Computed values

crystal	space group	system	method	remark	result	experiment
wurtzite ZnSe	P63mc	+1% uniaxial strain along [1-100]	HSEsol	-	calculated smallest direct gap 2.276 eV	unstrained ZnSe (wurtzite, P63mc): band gap = 2.8 eV
Ba<sub>2</sub>Ag<sub>5</sub>BiSe<sub>3</sub>S<sub>3</sub>	Cm	-	r2SCAN+D3(BJ)-ATM	-	hole mass (harmonic mean over directions) 1.001 m_e	-
Rb<sub>2</sub>SrIn intermetallic	P4/mmm	using the Ba<sub>2</sub>SrIn cell parameters	r2SCAN	doubtful	density of states within about 0.2 eV of the Fermi level 1.036 states/eV per atom; mean Fermi velocity 2.633 10⁵ m/s	-
LaCu2Zn2	I4/mmm	+2% biaxial strain in the (110) plane	PET-OMAD-S (machine-learned potential)	without LO-TO splitting	top optical phonon 185 cm-1	-
beryllium sulfide (BeS)	P4<sub>2</sub>/mnm	uniaxial strain ∥ [001]: +1%, transverse dimensions constant	DD-r2SCANH	-	calculated band gap 4.9 eV	unstrained BeS (F-43m): band gap = 5.5 eV
rubidium sodium zinc oxide (RbNaZnO<sub>2</sub>)	C2/c	-	SevenNet-0 (machine-learned potential)	-	lowest optical phonon at the zone centre (negative if imaginary) 56.54 cm⁻¹	-
SnGe8C	R3m	-	HSE06	-	volume 22 Å³/atom	-
Na3TeO3F3	R3	at 6 GPa	r2SCAN	without LO-TO splitting	top optical phonon 826 cm-1	-
Ta3N5	Cmcm	+2.25% biaxial strain in the (010) plane	r2SCAN	-	lowest optical phonon at the zone centre (negative if imaginary) 76.59 cm⁻¹; mean lattice thermal conductivity at 300 K 8.274 W/(m K); mean lattice thermal conductivity at 300 K with a single isotope of each element 8.274 W/(m K)	-
titanium tantalum nitride (Ti<sub>2</sub>Ta<sub>4</sub>N<sub>3</sub>)	Cm	-	PBEsol	-	lowest optical phonon at the zone centre (negative if imaginary) 126.2 cm⁻¹; electron-phonon coupling constant λ 0.268; electrons' mean free path at 300 K 7.999 nm	-
MgGa<sub>2</sub>GeN<sub>4</sub>	I-42m	-	PBEsol on HSE06 bands with spin–orbit coupling	-	electron mobility at 300 K (mean over directions) 1220 cm²/(V s); electron mobility at 300 K (in the basal plane) 1210 cm²/(V s); electron mobility at 300 K (along c) 1241 cm²/(V s); hole mobility at 300 K (mean over directions) 58.52 cm²/(V s); hole mobility at 300 K (in the basal plane) 55.77 cm²/(V s); hole mobility at 300 K (along c) 64.00 cm²/(V s)	-
LaYTe<sub>2</sub>N<sub>6</sub>	Amm2	-	PET-OMAD-S (machine-learned potential)	-	volume 15 Å³/atom	-
AgRu7	P4/mmm	-	SevenNet-0 (machine-learned potential)	-	lowest optical phonon at the zone centre (negative if imaginary) -105.2 cm⁻¹	-
MgPbSeS	P1	-	r2SCAN	-	energy of formation -1.1 eV/atom	-
Ir<sub>2</sub>Ga<sub>3</sub> intermetallic	P-3m1	-	PET-OMat-S (machine-learned potential)	-	energy of formation -0.4 eV/atom	-
SiSn	P-6m2	-2% isotropic strain within the (0001) plane	PET-OMAD-S (machine-learned potential)	-	volume 26 Å³/atom	-
CuScSn intermetallic	P6<sub>3</sub>mc	-	r2SCAN	-	volume 19 Å³/atom	-
PdAg	Fd-3m	-	PBEsol	-	electron-phonon coupling constant λ 0.109; electrons' mean free path at 300 K 28.82 nm	-
lead zinc tin telluride (Pb<sub>2</sub>ZnSnTe<sub>4</sub>)	R-3m	using the Pb<sub>2</sub>CdSnTe<sub>4</sub> cell parameters	LDA	-	density of states within about 0.2 eV of the Fermi level 0.083 states/eV per atom	-
Al<sub>4</sub>Sb<sub>3</sub>Se	Pmm2	using the Sc<sub>4</sub>Sb<sub>3</sub>Se cell parameters	r2SCAN-L	-	density of states within about 0.2 eV of the Fermi level 0.387 states/eV per atom	-
ScRhPt2	P4/mmm	-1% uniaxial strain along [100]	HISS	-	calculated band gap 0.0 eV	-
L12 PtNi<sub>3</sub>	Pm-3m	+1.5% (001) biaxial strain, out-of-plane dimension fixed	PET-OMat-S (machine-learned potential)	without LO-TO splitting	top optical phonon 238 cm-1	-
IrPt<sub>3</sub>Rh<sub>4</sub> intermetallic	R-3m	-	HSE06	-	density of states within about 0.4 eV of the Fermi level 1.107 states/eV per atom; highest zone-centre vibration of the computed cell 239.5 cm⁻¹; energy of mixing from IrRh and PtRh in the R-3m structure 24.18 meV/atom	-
GaAlN2	P4/mmm	+3% uniaxial strain along [100]	r2SCAN	-	energy relative to the unstrained cell 11.13 meV/atom; uniaxial stress, positive in tension 13.01 GPa	-